Computed values

fluorinated monoclinic HfO2(001) surface with 7.6 bridging F atoms per nm², surface Hf atom (bonded to 4 O and 2 F, and to F of the adsorbate; 1.0 Å below the adsorbate-free surface's top heavy atom) beside intact adsorbed ClF3, surface concentration Γ = 0.95 nm⁻²; r2SCAN ΔSCF on r2SCAN+rVV10 geometries (remark: its lab check passed, but had no case like this; one of several forms of this termination; the surface is metastable, as it has a lower form; at best metastable, as a reacted form is lower; less sure for a transition metal in a compound); core-level Hf 4f7/2 binding-energy shift (relative to the substrate's own line) 0.22 eV; initial-state part of the Hf 4f7/2 shift (relative to the substrate's own line) -0.09 eV; final-state (screening) part of the Hf 4f7/2 shift (relative to the substrate's own line) 0.31 eV